DFT results

Q: What does r²SCAN+rVV10 give for Na3Sr4AgTe4F4 (P-42m)?
A: The heat of formation is -2.40 eV/atom.

Task: estimate the r²SCAN+rVV10 result for K2Mg3Cl8 (R-3m).
Answer: calculated band gap 5.56 eV

Task: estimate the DFT-r2SCAN result for the (211) facet of HfMnRh2 (Fm-3m).
Answer: workfunction 3.83 eV

Task: estimate the G0W0 from r²SCAN result for monoclinic InVO4 (C2/m).
Answer: quasi-particle gap from single-shot GW 5.25 eV

Task: estimate the r²SCAN+rVV10 result for LiCuIn2S4 (I-4).
Answer: average volume per atom 21.6 Å³ per atom

Q: What does DFT-r2SCAN give for BiSbO3 (Imma)?
A: The heat of formation is -1.34 eV/atom.

Q: What does r²SCAN+U+rVV10 give for Ni3(Se2O7)(SeO4)2 (C2/m)?
A: The calculated band gap is 2.95 eV.

Q: What does DFT-r2SCAN give for the (001) facet of Hf11N15 (C2/m)?
A: The specific surface energy is 1.20 J m-2.

Task: estimate the r²SCAN+rVV10 result for Zr6TlAl6C9Sb2 (P-3m1).
Answer: average volume per atom 14.6 Å³ per atom

Q: What does DFT-r2SCAN give for the (01-1) surface of KTl3Cr2V2Cl10F2 (P1)?
A: The specific surface energy is 0.32 J m-2.

Experiment gives CuCl (F-43m) a band gap of 3.3 eV (at the zone centre).
Q: What does r²SCAN+rVV10 give for wurtzite CuCl (P63mc)?
A: The calculated band gap is 0.99 eV.

Q: What does the study of doping limits (r²SCAN, against HSE06's band edges) give for monoclinic ZnP2?
A: The p-type doping limit above the VBM is -0.89 eV and the EC − EF at the n-type doping limit is -0.46 eV.

Q: What does r²SCAN+rVV10 give for the (001) facet of Zn9Se8Cl2 (P42/nmc)?
A: The semi-local DFT electron affinity (EA) is 4.56 eV and the semilocal ionisation potential IP = E_vac − EV is 6.60 eV.

Task: estimate the DFT-r2SCAN result for Ba2IrSi3 (P6/mmm).
Answer: shear modulus G 37 GPa and Young's modulus (Y) 91 GPa

Q: What does optB86b-vdW give for AgSb16F47 (P1) (no spin)?
A: The heat of formation is -2.31 eV/atom.

Q: What does derived from a search for surface states (r²SCAN+rVV10) give for Sr3AsCl3 (Pm-3m)?
A: The fraction of the bulk semilocal band gap retained at the surface is 88 %.